Calculated properties

When AlIn5Sb6 (P31m) is calculated with r²SCAN, the average electron effective mass is 0.03 m_e.
When HfNbCoSi2 (C2/m) is calculated with HSE06, the electronic DOS in a window of about ±0.2 eV centered on the Fermi energy is 0.383 states/eV per atom.
When a neutral vacant S site in Y₆SiTe₃S₂ (C2/m) (pure-element reservoirs, 36-atom supercell) is calculated with r²SCAN, the formation enthalpy is 5.2 eV.
We ran revTPSS on RaAgSF (P4/nmm) (remark: doubtful: it includes the strain energy of another functional's geometry) and found that its ΔH_f is -2.0 eV per atom.
When Co₅Al₆ (Immm) is calculated with GGA-PBEsol, the volume is 12 Å^3/atom.
When a neutral S vacancy (site 1 of 5) in Pb3Zn2S5 (Cm) (30-atom cell) is calculated with r²SCAN, the mean outward relaxation of the nearest neighbours around the defect is 0.841 angstrom and the displacement d_max of the most displaced host atom is 0.863 angstrom.
When the (110) surface plane of RbCrCl₃ (C2/c) (film thickness 12.0 Å) is calculated with r²SCAN (remark: not the ground state), the ionization potential is 3.9 eV.
We ran r²SCAN on Ag₄Hg₂Ge₂TeS₃Se₄ (P1) (remark: doubtful: it includes the strain energy of another functional's geometry) and found that its ΔH_f is -0.2 eV per atom.
We ran HSE06 on Au substituting for Pt in Pt2Ni3Cu5 (P-6m2) (25% Au) and found that its max. atomic spin moment m_s is 1.221 μ_B.
When HfZrW₂Ag₂ (Imma) is calculated with r2SCAN+SOC, the electronic DOS in a window of about ±0.4 eV centered on the Fermi energy is 0.481 states/eV per atom.
When a neutral vacant Te site (site 2 of 3) in Zn₈S₃Se₂Te₃ (Pm) (32-atom supercell) is calculated with HSE06, the calculated largest spacing between adjacent energy levels near the Fermi level is 1.815 eV and the calculated ε(lowest unoccupied) − ε(highest occupied) is 1.815 eV.
We ran HSE06 on Co substituting for Cu (12-fold site) in Ag5Cu3 (C2/m) (1 in 9) (remark: doubtful) and found that its electronic DOS in a window of about ±0.4 eV centered on the Fermi energy is 0.218 states/eV per atom.
We ran HSE06 on an Ag-for-Zn substitution in ZnSe (1 in every 16 substituted) and found that its energy of substitution is 2.6 eV.
When BaBi₃ (C2/m) is calculated with r²SCAN, the volume is 38 Å^3/atom.
When In substituting for Zn (4-fold site) in Y2AgZn3Ga4 (P-4m2) (1 in 12) is calculated with r2SCAN+D3(BJ), the energy of substitution is 0.0 eV.
We ran r2SCAN+rVV10 on a N-for-O substitution (next to 1 Mg and 2 Ni) in Mg₂Ni₃O₈ (C2/m) (1 in every 16 substituted) and found that its energy of substitution is 3.4 eV.